First-principles data

r²SCAN predicts that Mg on Hf's site next to Ti on Hf's site in monoclinic HfO2 [P21/c] has a metastable acceptor ionization energy (0/−1) of 0.72 eV and a metastable (−1/−2) CTL above the VBM of 0.35 eV.